Calculated properties

| crystal | space group | functional | remark | result |
|---|---|---|---|---|
| ZnHfO3 | R3c | PET-OMAD-S+D3(BJ) (machine-learned potential) | - | shear modulus (Hill average) 69.00 GPa; Young's modulus (Hill average) 184.2 GPa; elastic constant C11 296.3 GPa; elastic constant C12 158.6 GPa; elastic constant C13 132.9 GPa; elastic constant C33 245.6 GPa |
| Nb2FeMn | Fm-3m | HSE06 | doubtful | shear modulus (Hill average) 55.82 GPa; Young's modulus (Hill average) 145.2 GPa; elastic constant C11 193.1 GPa; elastic constant C12 85.35 GPa; elastic constant C44 57.16 GPa; Poisson's ratio (Hill average) 0.300 |
| HgPbS | P3m1, No. 156 | PBEsol | - | shear modulus (Hill average) 11.62 GPa; Young's modulus (Hill average) 30.47 GPa; elastic constant C11 50.46 GPa; elastic constant C12 18.12 GPa; elastic constant C13 20.49 GPa; elastic constant C33 29.67 GPa |
| Sr2YAgTe4 | P2/m, No. 10 | PBEsol | - | shear modulus (Hill average) 20.03 GPa; Young's modulus (Hill average) 52.29 GPa; Poisson's ratio (Hill average) 0.305; longitudinal speed of sound in a polycrystal 3.518 km/s; transverse speed of sound in a polycrystal 1.862 km/s |